Simulation summary

Formula; Space group; System; Theory; Remark; Result
Ba2Sc2(B2O5)(BO3)2; C2/c; Zr on Sc's site, site 4c at 0.25 0.25 0; DD-RSH-CAM; further charges may be stable; "transition level above valence band (+1/-1) 6.55 eV; transition level below conduction band (+1/-1) 1.10 eV"
Sn₂PdRuNb₂; I4̄2d; (110) slab, top layer Sn2PdRuNb2, then Sn2PdRuNb2, from the bulk band edges; r²SCAN; -; electron affinity 3.88 eV
zinc gallium oxide; Imma; Vac_Zn defect; HSE06; further charges may be stable; "transition level above valence band (0/-2) 0.99 eV; transition level below conduction band (0/-2) 2.37 eV"
CaGe₄O₉; C2; (100) slab, top layer O, then Ge (out of GeO), O (out of GeO) and O, from the bulk band edges; HSE06; -; electron affinity 4.14 eV
Mg6ZrO8; Fm-3m; interstitial Mg; r2SCAN with HSE06 band edges; "further charges may be stable; The perfect crystal gains by a distortion that a defect or a carrier set off in another calculation, so it is probably unstable at 0 K, and these numbers are for the undistorted form"; emission width at 300 K (hole capture at charge +1) 0.74 eV
Rb4Fe2S5; P-1; (001) surface, ending in S over Rb; r2SCAN+rVV10; -; tensile surface stress averaged over directions 0.3 N/m
Ir₂Y₅O₁₂; C2/m; (001) slab, top layer a half-occupied layer of Ir, then 2 O; r²SCAN; -; outer atoms move out from slab middle (Ir) -0.86 Å
Zr(C₂O₄)(OH)₂; C2/c; (101̄) slab, top layer O, then H; r²SCAN; -; surface energy 0.46 J/m2
strontium nitride fluoride; Fd3̄m; Vac_Sr defect; r2SCAN with HSE06 band edges; -; "transition level above valence band (+4/+3) 0.60 eV; transition level below conduction band (+4/+3) 1.85 eV; transition level above valence band (+3/+2) 0.83 eV; transition level below conduction band (+3/+2) 1.62 eV; transition level above valence band (+2/+1) 0.88 eV; transition level below conduction band (+2/+1) 1.57 eV"
elemental silicon; -; nearest-neighbor Al_Si–P_Si pair; HSE06; shallow levels aren't counted; only stable charge 0 e
V₄Bi₆CaO₂₀; P1̄; Va_O defect, Wyckoff position 2i (0.06, 0.81, 0.42); r2SCAN with HSE06 band edges; further charges may be stable; "transition level above valence band (+2/+1) 3.08 eV; transition level below conduction band (+2/+1) 0.90 eV; transition level above valence band (+1/0) 3.34 eV; transition level below conduction band (+1/0) 0.64 eV"
Mg2ZnS3; Cc; Al on Zn's site, in the growth that favours it most; r2SCAN with HSE06 band edges; further charges may be stable; formation energy with Fermi level in mid gap -0.51 eV
IrSc₂O₆; P4₂/mnm; (100) slab, top layer O, then 2 O; r²SCAN; -; surface energy 1.34 J/m2
HfZrO4; Pc; Al on Hf's site next to C on O's site, an ordered alloy; r²SCAN; the host may rearrange around C_O(+4); binding energy (positive if they attract) (Al_Hf(-1) + C_O(+4) → Al_Hf–C_O(+3)) 2.82 eV
RuYNaH₆; F4̄3m; Vac_Y defect; r2SCAN with HSE06 band edges; further charges may be stable; "transition level above valence band (0/-1) 1.61 eV; transition level below conduction band (0/-1) 2.33 eV; transition level above valence band (-1/-3) 2.59 eV; transition level below conduction band (-1/-3) 1.35 eV"
Cu₂Zn₀.₈₇₅Mg₀.₁₂₅SiS₄; Pmn2₁; random-alloy phase; HSE06; -; "calculated band gap with spin-orbit coupling 2.69 eV; calculated gap bowing 0.29 eV"
AgP₁₅; P1̄; O_P defect, most favourable growth environment for this defect, position 2i, (x, y, z) = (0.37, 0.55, 0.63); r2SCAN+rVV10 with HSE06 band edges; -; formation energy with Fermi level in mid gap 1.36 eV
EuAgP; P63/mmc; (10-12) surface, ending in AgP over 2 Eu; r²SCAN; -; surface energy 0.82 J/m2
wurtz-stannite ZnAg₂SiS₄; -; F_S defect, crystallographic site 2a located at 0, 0.39, 0.85; r2SCAN with HSE06 band edges; -; "transition level above valence band (+1/-1) 1.88 eV; transition level below conduction band (+1/-1) 0.66 eV"
parawollastonite (CaSiO3); P21/c; Cl on O's site, site 4e at 0.24 0.63 0.01; r2SCAN with HSE06 band edges; -; "transition level above valence band (+1/-1) 4.96 eV; transition level below conduction band (+1/-1) 1.75 eV"
antifluorite dipotassium telluride; -; Hᵢ defect; HSE06; -; "transition level above valence band (+1/-1) 1.80 eV; transition level below conduction band (+1/-1) 1.19 eV"
Ca₅P₃H; P6₃/mcm; (101̄0) slab, top layer P, then Ca; r²SCAN; -; surface energy 0.99 J/m2
tetragonal Ni₂BaAs₂; -; (103) slab, top layer Ni, then As; r²SCAN; -; surface energy 0.59 J/m2
RbAuBr5; C2/c; -; r2SCAN+rVV10; -; volume 32.5 Å³/atom